Boltzmann equation in PET-MAD (on a structure that the potential relaxed and DFT didn't) run on Cd2GeSiAs4 in I-4, temperature: 300, grain: 50 finished: mean lattice thermal conductivity κ_L at room temperature (BTE, machine learning potential) = 7.90 W/(m·K), κ_ph at room temperature along the most thermally conductive direction, from the BTE using a machine learning potential (MLP) = 7.90 W/(m·K), LTC in the most thermally resistive direction at room temperature from the phonon Boltzmann equation with MLIP force constants = 7.80 W/(m·K), highest-to-lowest directional ratio of lattice thermal conductivity κ_l at room temperature obtained by solving the BTE with a machine learning potential (MLP) = 1.02, average lattice thermal conductivity without isotope scattering at room temperature from the Boltzmann transport equation with a machine-learned interatomic potential = 8.00 W/(m·K), average phonon broadening relative to mode frequency at room temperature from the BTE with a machine-learning force field = 1.0 %
r2SCAN+rVV10 run on half-Heusler YNiBi in F-43m finished: enthalpy of formation = -0.77 eV per atom
r2SCAN run on ThHf2B6 in P6/mmm, No. 191 finished: atomic volume = 11.0 Å3/atom
DD-r2SCANH with spin-orbit coupling run on KSr(CO3)F in P-6m2, No. 187 finished: difference between the lowest direct and fundamental band gaps (E_dir − E_g) in DD-r2SCANH = 0.00 eV
at 1064 nm, r2SCAN carried to HSE06's gap by Miller's rule run on Sr2ZnWN4 in I-4, No. 82, wavelength: 1064 finished: effective nonlinear coefficient d_eff at 1064 nm in the optimum phase-matching direction = 13.23 pm/V, nonlinear optical figure of merit d²/n³ for phase matching at 1064 nm = 13.875 pm²/V², d_powder(1064 nm) = 12.08 pm/V, largest nonlinear optical coefficient d at 1064 nm with all waves polarised in the same direction = 16.50 pm/V
r2SCAN run on ZrMoSi in Pnma, No. 62 finished: solar-weighted absorptance of a planar surface = 44 %, plasmonic FOM (−Re ε/Im ε) at 450 nm = 0.00, 450 nm reflectivity = 50 %, ΔR between polarizations at 450 nm = 4 points
r2SCAN run on LaSbS3 in Pna21, No. 33 finished: theoretical bandgap energy = 1.51 eV
a calculation of effective masses (r2SCAN on HSE06's structure, without spin-orbit coupling) run on MgGeO3 ilmenite finished: hole effective mass in the lightest direction = 2.96 m₀, highest hole effective mass in any crystal direction = 4.94 m₀, vertical energy spacing from the valence band edge to the next band below = 0.13 eV, minimum interband spacing to the next-higher band over near-edge electron states = 2.94 eV, minimum energy spacing between the highest and second-highest valence bands near the band edge = 0.01 eV
HSE06+D3 run on ordered TeI0.5Br0.5 in C2/m, No. 12 finished: theoretical minimum vertical gap between the valence and conduction bands = 1.64 eV, ρ = 5.53 g cm⁻³, E_compound − E_competing phases = 13 meV per atom
r2SCAN run on LiN2 in P63/mmc, No. 194 finished: enthalpy of formation = -0.28 eV per atom
r2SCAN+rVV10 run on Na5Sb4 in I4/mmm, No. 139 finished: net magnetic moment μ = 0.00 μB/atom
r2SCAN+rVV10 run on IrSi3P3 in Cm, No. 8 finished: enthalpy of formation = -0.53 eV per atom
r2SCAN, for the best-conducting or the mean polarisation run on YPt2In in Fm-3m, No. 225 (remark: above a zero of ε1 at 2.64 eV that is too damped to count) finished: ħω_p of the lowest plasmon (most conductive polarisation or polarisation average) = 12.30 eV
r2SCAN, for the best-conducting or the mean polarisation run on SrCa2Rh in Cmcm, No. 63 finished: ħω_p of the lowest plasmon (most conductive polarisation or polarisation average) = 5.89 eV
r2SCAN run on olivine-type NaLuSiO4 finished: atomic volume = 12.6 Å3/atom
HSE06+D3 run on Ba4SbTe2F7 in P3m1, No. 156 finished: theoretical minimum vertical gap between the valence and conduction bands = 1.90 eV, ρ = 5.36 g cm⁻³